Computed values

## an As vacancy with added F near the interface of Al2O3 on Ga-terminated GaAs(001), 1.7 Å into the GaAs from interface 1, the upper cation-terminated (001) face of GaAs against Al2O3
HISS results
remark: one site in one model; shallow levels aren't counted; includes a wider rearrangement of the stack; its depth differs with its charge
stable charge with the Fermi level at the VBM of GaAs: 2 e
stable charge with the Fermi level at the CBM of GaAs: -2 e

## fcc Al Σ5(210)[001] symmetric tilt grain boundary with substitutional Ga, 1 Ga/(0.18 nm² GB), tension ⊥ GB, T = 0 K, fixed lateral cell, 32-site bicrystal, min. width 4.0 Å, GB–GB distance 15 Å, ε vs. clean bicrystal length, tension > 0
GGA-PBEsol results
remark: not fully relaxed
normal stress (at 21% strain): 5.8 GPa

## SiO2 on Si0.5Ge0.5(001) strained to Si, Si atom (bonded to 2 Si at 2.31 to 2.34 Å and 1 Ge at 2.44 Å; 0.0 Å from the defect's centre; 0.7 Å into the Si0.5Ge0.5 from the interface) at a Si dangling bond (backed by two Si and one Ge, a centre of the Pb family) (charge -1; 0.7 Å into the Si0.5Ge0.5 from the interface) in a stack
HSE results
remark: one small model of the interface; the alloy is an ordered stand-in
intrinsic-atomic-orbital (IAO) charge of Si (ground state): -0.28 e

## aluminum nitride, complex formed by Sc substituting for Al and Y substituting for Al, charge -1, spin 1/2, about C1 symmetry, nucleus: Sc with 4 N at 2.04 to 2.11 Å, part of the defect and with the most spin
HSE results
remark: not checked against measurements; the sign means little, as η is near 1
quadrupole coupling eQVzz/h of ⁴⁵Sc: -16.7 MHz
field-gradient asymmetry η: 0.98